According to DFT (PBE), tungsten substituting for hafnium (3-fold site) in rhombohedral C₅Hf₈ (space group R-3m) (1 in every 16 substituted) has an electronic density of states near the Fermi level (within about 0.4 eV) of 0.360 states/eV per atom. According to DFT (PBE), lanthanum substituting for strontium (4-fold site) in tetragonal SeSi₂Sr₅ (space group P4/mmm) (20% La doping) has an electronic density of states near the Fermi level (within about 0.4 eV) of 0.724 states/eV per atom. According to DFT (PBEsol), sodium substituting for europium in cubic EuB₆ (europium hexaboride) (space group Pm-3m) (1 in every 4 substituted) has an electronic density of states near the Fermi level (within about 0.4 eV) of 0.783 states/eV per atom, a spin polarization ratio near the Fermi energy of 94.03 %, a net spin magnetic moment per cell of 19.89 μ_B and a largest local magnetic moment (spin contribution) of 6.428 μ_B. At the DFT (PBEsol) level, a neutral vacant magnesium site in trigonal Au₃Mg₂ (space group P-3m1) (30-site supercell) shows an electronic density of states near the Fermi level (within about 0.4 eV) of 0.310 states/eV per atom. According to DFT-LDA, tetragonal Ag₆InSn (space group P4/mmm) (remark: doubtful) has an electronic density of states near the Fermi level (within about 0.4 eV) of 0.317 states/eV per atom. At the r2SCAN meta-GGA level, tantalum substituting for hafnium (site 2 of 2) in trigonal Hf₂Se₃Te₃Zr (space group P3m1) (1 in every 8 substituted) shows an electronic density of states near the Fermi level (within about 0.4 eV) of 0.231 states/eV per atom. At the r2SCAN meta-GGA level, bromine substituting for sulfur (site 7 of 7) in trigonal Mo₂S₇SeTa₂ (space group P3m1) (1 in every 21 substituted) (remark: doubtful) shows an electronic density of states near the Fermi level (within about 0.4 eV) of 0.291 states/eV per atom. According to SCAN, cadmium substituting for aluminum (site 1 of 5) in trigonal Al₁₀NbW (space group P312) (2.5% Cd doping) (remark: doubtful) has an electronic density of states near the Fermi level (within about 0.4 eV) of 0.320 states/eV per atom. At the vdW-DF2 level, CsCl-type LiPd shows an electronic density of states near the Fermi level (within about 0.4 eV) of 0.282 states/eV per atom. At the DFT (PBE) level, germanium substituting for tin (site 2 of 2) in orthorhombic Ag₅NiSn₂ (space group Pmm2) (25% Ge doping) shows an electronic density of states near the Fermi level (within about 0.4 eV) of 0.317 states/eV per atom. According to DFT (PBE), rhombohedral ZnSnAs₂ (zinc tin arsenide) (space group R3m) has an electronic density of states near the Fermi level (within about 0.4 eV) of 0.109 states/eV per atom. According to vdW-DF-C09, rock-salt ZrN (space group Fm-3m) has an electronic density of states near the Fermi level (within about 0.4 eV) of 0.319 states/eV per atom. At the vdW-DF-cx level, Sn substituting for Al (11-fold site) in Pt2Al3 (space group P-3m1) (under -0.8% of biaxial strain in the (0001) plane, 1 in 27) shows an electronic density of states near the Fermi level (within about 0.4 eV) of 0.178 states/eV per atom. At the DFT-LDA level, tetragonal Ba₂IrO₄ (space group I4/mmm) shows an electronic density of states near the Fermi level (within about 0.4 eV) of 0.425 states/eV per atom. At the DFT (PBE) level, neutral interstitial palladium in hexagonal BiPd (space group P6₃/mmc) (32-site supercell) shows an electronic density of states near the Fermi level (within about 0.4 eV) of 0.503 states/eV per atom. According to r2SCAN+rVV10, bismuth substituting for niobium in trigonal NbSe₄W (space group P-3m1) (16.7% Bi doping) has an electronic density of states near the Fermi level (within about 0.4 eV) of 0.313 states/eV per atom.